1. thermal ALD of Ni on Ni(111) from Ni[CH3C(NCH3)2]2, then N2H4, doses: 10 Pa for 2 s then 100 Pa for 10 s, with 5 s purges, Me-amd: N,N'-dimethylacetamidinate: a mean-field microkinetic model on r2SCAN+rVV10//rev-vdW-DF2 (worse than guessing on published processes) (remark: this model missed its lab check; the model has no sink for the precursor's carbon, so any that stays limits growth; saturation is unsure, as dense layers rebuild the surface; self-limited growth, with solid C favoured) net areal density of Ni atoms added per cycle at 300 °C 0.45 atoms/nm²